r²SCAN+rVV10 predicts that the reaction SiH4(g) → SiH3* + H* (dissociative adsorption; SiH3 goes to the Ga atom and H to the Sb atom) at two bonded surface atoms (bare Ga and bare Sb) on clean GaSb(110) (1.58 nm² cell) has a transition-state interatomic distance of the Si–Ga bond made in the reaction of 2.52 Å, a transition-state interatomic distance of the H–Sb bond made in the reaction of 2.12 Å, a TS bond length of the Si–H bond that is cleaved of 2.00 Å and a lower bound on the imaginary frequency of the transition state of 648 cm⁻¹.